Computed values

At the r2SCAN level, Fe_Ni in fluorite-type nickel disilicide (remark: not checked against measurements) shows a one third of the trace of the isotropic elastic dipole tensor, Tr(P)/3 (positive if the defect expands the lattice) of -5.3 eV.

According to r2SCAN, Zn_Si in diamond cubic silicon (#227) (in its lowest form at each charge) has an elastic dipole P at charge -2, Fermi level at the valence band maximum, with Pij = P δij (positive for expansion of the host) of 0.6 eV.

According to PBEsol, N_C in B1 titanium carbide (remark: not checked against measurements) has a one third of the trace of the isotropic elastic dipole tensor, Tr(P)/3 (positive if the defect expands the lattice) of -2.1 eV.

At the r2SCAN level, O_i in aluminum (#225) (in the lowest form on its migration path) (remark: the same calculation in PBEsol missed its lab check) shows a one third of the trace of the isotropic elastic dipole tensor, Tr(P)/3 (positive if the defect expands the lattice) of 5.4 eV.

According to r2SCAN, Ir on Mo's site in Mo (Im-3m) (remark: the same calculation in PBEsol missed its lab check) has a one third of the trace of the isotropic elastic dipole tensor, Tr(P)/3 (positive if the defect expands the lattice) of -2.6 eV.

According to r2SCAN, Cu_i in zincblende Si0.5Ge0.5 (an ordered alloy, in its lowest form at each charge) (remark: not checked against measurements) has an elastic dipole P at charge +1, Fermi level at the valence band maximum, with Pij = P δij (positive for expansion of the host) of 3.9 eV.

At the r2SCAN level, Cr_i in diamond-cubic germanium (in its lowest form at each charge) shows an elastic dipole P at charge +1, Fermi level at the valence band maximum, with Pij = P δij (positive for expansion of the host) of 6.0 eV.

According to r2SCAN, In_Ta in body-centered cubic tantalum (remark: the same calculation in PBEsol missed its lab check) has a one third of the trace of the isotropic elastic dipole tensor, Tr(P)/3 (positive if the defect expands the lattice) of 3.7 eV.

At the RPBE level, Re_Al in beta-nickel monoaluminide (remark: not checked against measurements) shows a one third of the trace of the isotropic elastic dipole tensor, Tr(P)/3 (positive if the defect expands the lattice) of 2.8 eV.

At the DD-r2SCAN level, Si_i in zincblende silicon carbide (in its lowest form at each charge) (remark: not checked against measurements) shows an elastic dipole P at charge +4, Fermi level at the valence band maximum, with Pij = P δij (positive for expansion of the host) of 13.8 eV.

At the DD-r2SCAN level, Co_Ga in zincblende gallium arsenide (in its lowest form at each charge) shows an elastic dipole P at charge -1, Fermi level at the valence band maximum, with Pij = P δij (positive for expansion of the host) of -1.5 eV.

According to RPBE, Sn on Zr's site in rock-salt ZrN (Fm-3m) (remark: not checked against measurements) has a one third of the trace of the isotropic elastic dipole tensor, Tr(P)/3 (positive if the defect expands the lattice) of 8.0 eV.